First-principles data

alpha-AgSbS2 in C2/c | HSE06 | calculated band gap: 2.03 eV; vs measured: band gap 1.7 eV (miargyrite)
SrEu(CO₃)₂ in P3m1, trigonal | r2SCAN (remark: the magnetic order is undecided) | magnetization M: 0.70 μB/atom
Zr2NiGa3 in Cm | r2SCAN | cell volume per atom: 16.6 Å³ per atom
LaBiAl2O6 in Pmc21 | HSE06 | calculated minimum direct band gap: 4.98 eV